Simulation summary

interstitial O atom in the vicinity of the a-Al2O3/a-InGa3Zn2O8 interface, in a-InGa3Zn2O8, 4.4 Å from interface 1, nearest neighbours 1 In + 2 O (q = +2) and 1 Ga + 1 In + 1 Zn (q = -2) by TASK (remark: one site in one model; the glass itself may hold the carrier; its depth differs with its charge; the same calculation in HSE06 missed its lab check) -> Fermi level above the amorphous InGa3Zn2O8 VBM at which charge states +2 and +1 have equal formation energy 0.01 eV